Computed values

| crystal | space group | functional | result |
|---|---|---|---|
| CsAs2Te4 | P1 | r2SCAN+rVV10 | n(Te 5s) per atom summed over filled states 1.9; centre of gravity of the occupied Te 5s states with respect to the top of the valence band -10.62 eV; n(Te 5p) per atom summed over filled states 4.2; centre of gravity of the occupied Te 5p states with respect to the top of the valence band -2.18 eV |
| ThTe2Cl2 | #12 | r2SCAN+rVV10 | n(Th 6d) per atom summed over filled states 2.3; n(Th 5f) per atom summed over filled states 0.6; occupied Th 5f band center relative to the Fermi level -2.74 eV; n(Te 5s) per atom summed over filled states 1.8; occupied Te 5s band center relative to the Fermi level -10.88 eV; n(Te 5p) per atom summed over filled states 4.2 |
| La2CoRhSi4 | Amm2 | DFT (r2SCAN) | n(La 5d) per atom summed over filled states 2.3; occupied La 5d band center relative to the Fermi level -2.67 eV; n(La 4f) per atom summed over filled states 0.2; occupied La 4f band center relative to the Fermi level -2.01 eV; n(Co 3d) per atom summed over filled states 7.9; occupied Co 3d band center relative to the Fermi level -1.98 eV |
| Tb2Ti2O5S2 | I4/mmm | DFT (r2SCAN) | n(Tb 5d) per atom summed over filled states 1.6; centre of gravity of the occupied Tb 5d states with respect to the top of the valence band -3.66 eV; n(Ti 3d) per atom summed over filled states 2.0; centre of gravity of the occupied Ti 3d states with respect to the top of the valence band -4.93 eV; n(O 2p) per atom summed over filled states 4.9; centre of gravity of the occupied O 2p states with respect to the top of the valence band -4.10 eV |
| C22H26CuF6N6O2Si | #2 | r2SCAN+rVV10 | n(N 2p) per atom summed over filled states 3.6; centre of gravity of the occupied N 2p states with respect to the top of the valence band -5.41 eV; n(H 1s) per atom summed over filled states 0.6; centre of gravity of the occupied H 1s states with respect to the top of the valence band -6.12 eV; n(Cu 3d) per atom summed over filled states 9.3; centre of gravity of the occupied Cu 3d states with respect to the top of the valence band -2.15 eV |
| C4H4F3LiO6S | #14 | r2SCAN+rVV10 | n(S 3p) per atom summed over filled states 1.4; centre of gravity of the occupied S 3p states with respect to the top of the valence band -5.61 eV; n(F 2p) per atom summed over filled states 5.1; centre of gravity of the occupied F 2p states with respect to the top of the valence band -5.06 eV |
| Zr2CoRhAs2 | #6 | DFT (r2SCAN) | n(Zr 4d) per atom summed over filled states 3.0; centre of gravity of the occupied Zr 4d states with respect to the top of the valence band -2.33 eV; n(Co 3d) per atom summed over filled states 8.0; centre of gravity of the occupied Co 3d states with respect to the top of the valence band -1.41 eV; n(Rh 4d) per atom summed over filled states 8.3; centre of gravity of the occupied Rh 4d states with respect to the top of the valence band -2.81 eV |
| CsFeF3 | #65 | r2SCAN+U | n(Cs 5p) per atom summed over filled states 5.9; centre of gravity of the occupied Cs 5p states with respect to the top of the valence band -6.88 eV; n(Fe 3d) per atom summed over filled states 6.1; centre of gravity of the occupied Fe 3d states with respect to the top of the valence band -3.37 eV; n(F 2p) per atom summed over filled states 5.8; centre of gravity of the occupied F 2p states with respect to the top of the valence band -4.30 eV |